Computed values

RhRu3(010) surface in No. 59 (8.6 Å thick film) was studied in PBEsol, where its average DOS within approximately ±0.2 eV of the Fermi level equals 1.329 states/eV per atom.

The (110) surface of NaS2 in I-42d (6.9 Å film) was studied in HSE06@PBE, where its electron affinity (EA) equals 2.94 eV.